DFT results

When the reaction aniline → NHPh* + H* (by N-H scission, opening one of the surface's Si-O bonds) on amorphous SiO2 surface with a Si-CH3 density of 4.1 nm⁻² (simulation cell cross-section 1.45 nm²) is calculated with optB88-vdW//r2SCAN+rVV10 (remark: r2SCAN+rVV10 missed its lab check on barriers; may include the release of crowding strain; one patch of a glass that a learned potential made; the saddle covers only part of the step; the slab may have a lower form), the reaction barrier from the adsorbed state is 1.38 eV and the ETS − E(separated reactants) is 0.34 eV.
When vacancy-trapped phosphorus in Ir (space group #225) (exposed to PH3 and H2 at 1 bar each, equilibrium vacancy population, compound formation suppressed) is calculated with PBEsol on rescaled r2SCAN geometries (remark: not checked against measurements; beyond the dilute limit, so only a formal value), the log₁₀ solubility of P (P/host atomic ratio) at 800 °C is -1.6.
We ran r2SCAN on r2SCAN+rVV10 geometries on the reaction Si-O + H2S → Si-SH + H-O of one molecule with one Si-O bond in organosilica glass (SiCOH) with Si:CH3 = 3:2 (model composition Si27C18O45H54) (one bond chosen as representative, 1.62 Å long, coordination 4 O at the attacked Si and 2 Si at the leaving O, angle at that O 139°) (remark: barely checked against measurements; the glass is a bond-switching model; probably about 0.2 eV too low, to judge by coupled cluster on molecules) and found that its ΔE‡ (relative to the separated gas molecule and glass) is 2.14 eV and its reaction barrier measured from the molecule's most stable state beside the bond is 2.26 eV.
We ran HSE06 on a manganese-on-silicon substitution in β-Si3N4 (charge 0, spin 3/2, about Cs symmetry, nucleus: Mn with 4 N at 1.80 to 1.85 Å, part of the defect and with the most spin) and found that its Voronoi spin population of the atom is 2.813 electrons, its integrated s spin density inside the atomic PAW sphere is 0.016 electrons, its spin-up minus spin-down p occupation in the atom's PAW sphere is 0.033 electrons and its d contribution to the site's PAW-sphere spin magnetisation is 2.729 electrons.
When the band of the O-H stretch of hydrogen-bonded OH bonded to two Al and Hf (2 modes per cell) at the reacting site after the step O-H* + HfCl4 → O-HfCl3* + HCl on hydroxylated α-Al2O3(0001) slab bearing 15.3 bridging OH per square nanometer of surface (supercell cross-section 1.4 nm²) is calculated with rev-vdW-DF2 (remark: not checked against measurements; the product may have lower forms), the infrared band strength per cell for out-of-plane polarisation is 11 km/mol.
When decomposition of adsorbed CH3NH to adsorbed CH3 and adsorbed NH on the Ru(0001) surface is calculated with harmonic transition-state theory on optB88-vdW//rev-vdW-DF2 (remark: the same calculation in rev-vdW-DF2 missed its lab check on barriers), the log10(kf/s⁻¹) at 200 °C is 0.0, the log10(kf/s⁻¹) at 300 °C is 2.3, the log10(kf/s⁻¹) at 400 °C is 3.9 and the base-10 logarithm of the per-site reverse rate constant in s⁻¹ at 300 °C and unit coverages is -5.7.
When a carbon-on-silicon substitution in Hf2Si (space group #140) is calculated with RPBE + defect scattering theory (remark: not checked against measurements), the direction-averaged residual resistivity per atomic percent in the dilute limit is 6.90 μΩ cm per at.%.
We ran HSE06 on a regular Al-O bond near the interface of amorphous Al2O3 on β-Ga2O3(-201) (1.7 Å into the amorphous Al2O3 from interface 1, total charge 0, reaction: among the atoms of Al-O + H2, a step that breaks Al-O and forms Al-H) (remark: one path at one site in one model; a more direct path may be much lower; an end point may not be fully relaxed; not checked against measurements) and found that its transition-state energy, ETS, with the bare neutral site and H2 in the gas phase as the energy zero is 2.58 eV.
When an O atom (bonded to 2 In, 1 Ga and 1 Zn at 1.87 to 2.22 Å) in low-density non-crystalline InGaZnO4 (mass density 4.75 g/cm³) (sample 4, generated by quenching, no defect introduced) is calculated with LAK on r2SCAN geometries (remark: such values missed their lab check; a learned potential made the glass), the nuclear quadrupole coupling constant C_Q of ¹⁷O is -2.18 MHz.
We ran LAK on r2SCAN geometries on an In atom (bonded to 5 O; 3.68 Å from the defect) at an O vacancy (charge +2; the missing O was bonded to 3 In; nearest metals In at 2.2 Å, In at 2.3 Å, In at 2.3 Å, In at 3.6 Å and In at 3.6 Å) in amorphous In-Ga oxide (In:Ga = 3:1) (remark: such values missed their lab check, which had only other elements; a learned potential made the glass) and found that its QCC C_Q for In-115 is -241 MHz.
When an O atom (of a hydroxyl; neighbours Ga at 1.92 Å (which has 5 O), In at 2.11 Å (6 O); H at 0.967 Å; 0.97 Å from the defect) at interstitial H (charge -1; as a hydroxyl; nearest metals Ga at 2.4 Å, In at 2.6 Å, In at 2.6 Å, Ga at 2.8 Å and In at 2.9 Å) in amorphous In-Ga mixed oxide with a molar In-to-Ga ratio of 2:1 is calculated with r2SCAN (remark: not checked against measurements; a learned potential made the glass; metals trap two of the electrons, and in HSE06 such forms are almost never as stable as charge +1; without the cell's charged background, about 0.2 eV higher per unit of positive charge; with the core hole its sign may differ), the initial-state contribution to the O 1s binding energy shift from the average over O atoms in the defect-free film is 0.91 eV and the initial-state O 1s core-level binding energy shift relative to the same atom in the defect-free structure is 1.00 eV.
We ran ωB97X-D3(BJ) on an intermediate of the gas-phase ligand exchange InCl3 + AlH3 → InHCl2 + AlH2Cl (singlet, with both the old and the new bonds) and found that its Al-Cl internuclear distance for the bond formed in going from reactants to products is 2.27 Å and its Al-Cl Mayer bond order (bond formed by the reaction) is 0.73.
We ran r2SCAN-D4//ωB97X-D3(BJ) on gaseous Se(SiMe3)F (name: fluoro(trimethylsilyl)selenium) (remark: not checked against measurements) and found that its vertical IP is 8.59 eV, its adiabatic ionization energy (AIE) is 8.36 eV, its EA_v is 0.29 eV, its adiabatic electron affinity EA_ad (anion undergoes rearrangement) is 2.09 eV and its vertical detachment energy of the isomerized anion is 3.55 eV.
When LuAlSi (space group Cmcm) (r2SCAN structure, axes a < c < b) is calculated with LAK + Boltzmann transport with a constant relaxation time (remark: the same calculation in r2SCAN missed its lab check on Hall coefficients for a constant mean free path; the mean Hall coefficient's sign depends on the scattering that is assumed; so anisotropic that a polycrystal's value can lie far from the mean), the weak-field ordinary Hall coefficient at 295 K with the magnetic field along the a axis is -2.02 ×10⁻¹⁰ m³/C, the initial slope dρ_H/dB of the ordinary Hall resistivity for B ∥ b at 295 K (negative if electron-like) is -3.13 ×10⁻¹⁰ m³/C, the low-field ordinary RH (295 K, H ∥ c) is 3.98 ×10⁻¹⁰ m³/C and the ordinary RH at 295 K (low-field limit, directional average, negative if electron-like) is -0.390 ×10⁻¹⁰ m³/C.
When SiH4 adsorbed on the clean Ta(110) surface (coverage 0.81 per nm², reacted: split into SiH (on Ta) and 3 × H (on Ta), 3 Si-H bonds opened) is calculated with vdW-DF2 (remark: the same calculation in r2SCAN+rVV10 missed its lab check), the reactive adsorption energy relative to the gas-phase molecule (negative = exothermic) is -2.77 eV.
We ran r2SCAN+rVV10 on benzotriazole adsorbed on bare Si(100), with buckled dimers (p(2×2)) (molecularly adsorbed at 0.85 per nm²) (remark: some Bader basins are ill defined) and found that its Bader charge on the adsorbate (net, positive for electron loss) is -1.37 e.
When an O atom (bonded to 2 In and 1 Ga; 2.84 Å from the defect) at interstitial H (charge -1; as a hydroxyl; nearest metals Ga at 2.4 Å, Ga at 2.5 Å, Ga at 2.5 Å, Ga at 2.7 Å and In at 3.3 Å) in amorphous InGaZnO_x (In/Ga/Zn molar ratio 1/3/2) is calculated with r2SCAN (remark: such values missed their lab check; a learned potential made the glass; it may ionize in a larger cell; metals trap two of the electrons, and in HSE06 such forms are almost never as stable as charge +1), the nuclear quadrupole coupling constant C_Q of ¹⁷O is 3.93 MHz and the quadrupolar asymmetry is 0.20.
When the aqueous cleavage of the Si-Si bond of SiH2-SiH2 in the ring SiH2(SiH2)3 (a cluster model of amorphous silicon) by F⁻ (3 additional explicit water molecules, 1 M etchant, associative mechanism) is calculated with LC-ωPBE-D3(BJ)/SMD//B3LYP-D4 (remark: this method missed its lab check; the change with temperature is unreliable), the log₁₀(k_TST/s⁻¹) per bond (80 °C, [etchant] = 1 M) is 2.0.
We ran PBEsol + transition-state theory with r2SCAN vibrations on the aluminum self-interstitial in Al2Y (space group #227) (remark: the same calculation in r2SCAN missed its lab check on diffusion in compounds) and found that its log10 Dd (Dd in cm²/s, diffusivity of the defect itself, T = 300 °C) is -4.7.
We ran transition-state theory on r2SCAN+rVV10 on the reaction Ru(tmm)(CO)3 → Ru(tmm)(CO)2* + CO (Ru(tmm)(CO)3 = tricarbonyl(trimethylenemethane)ruthenium) at a full inhibitor layer of butanethiol (bound by BuSH + OH* → C4H9S* + H2O; 3.8 per nm²) on disordered RuO2 on Ru(0001) with an OH density of 3.8 nm⁻² (ruthenium native-oxide model) (A = 1.57 nm², P = 10 Pa) (remark: not checked against measurements; a higher saddle may lie on the way; from a constrained structure, not a true saddle; one patch of a glass that a learned potential made; other bonds change too; the true top may be higher; with estimated vibrations) and found that its log10(net TOF / s⁻¹) at 150 °C, without competing reactions is -34.1, its log10(net TOF / s⁻¹) at 250 °C, without competing reactions is -27.8 and its log10(net TOF / s⁻¹) at 350 °C, without competing reactions is -23.5.
We ran r2SCAN on r2SCAN+rVV10 geometries on a W atom (bonded to 6 F, and to O of the surface) of intact adsorbed WF6 on a-HfO2 (6.7 OH/nm²) (θ = 0.84 nm⁻²) (remark: one small patch, and a learned potential made the glass; partly dissociated, with a bond stretched by over 18%; a bond of the surface opens; less sure, as electrons probably drifted into a level that the hole pulls down) and found that its Bader charge of W with the core hole (hole charge included) is 3.13 e and its increase in the adsorbate's Bader electron population with the core hole (an overestimate of the charge transfer) is 0.47.
When a surface Co atom (bonded to 9 Co, and to Cl of the adsorbate; 0.1 Å above the adsorbate-free surface's top heavy atom; one of 4 alike) beside intact adsorbed HfCl4 on clean Co(0001) (θ = 1.19 nm⁻²) is calculated with PBEsol ΔSCF on r2SCAN+rVV10 geometries (remark: its lab check passed, but had no case like this; about the mean of a spin-split line), the XPS chemical shift of Co 2p3/2 from the substrate component is -0.21 eV.
When an extra Ir atom in amorphous Cu50Zr50 (relaxed from the largest voids, mean over sites) is calculated with PBEsol on r2SCAN geometries (remark: not checked against measurements; a learned potential made the glass; some hops end in hardly any well; other atoms move most in some hops), the E_sol at the saddle point of the easiest hop, referenced to bulk Ir is -0.58 eV.
We ran B2GP-PLYP-D3(BJ)//ωB97X-D3(BJ) on gaseous RuI(CO) (name: carbonyliodoruthenium) (remark: a ground state's spin is unsure) and found that its doublet-state electronic energy with respect to the quartet state is -0.02 eV.